First-principles data

At the HSE06 (relaxed in HSE06) level, substitutional N at the O site in amorphous InGaZnO4 quenched at 270 K/ps (O site with d(O–Ga) = 1.82 Å and d(O–In) = 2.14, 2.32 Å in the defect-free cell) (remark: a learned potential made the glass; not checked against measurements, and a related check on crystals missed; the RPA puts such levels lower in energy; one site in one model) shows a charge-state transition level (1-/1+) under the CBM of 0.63 eV.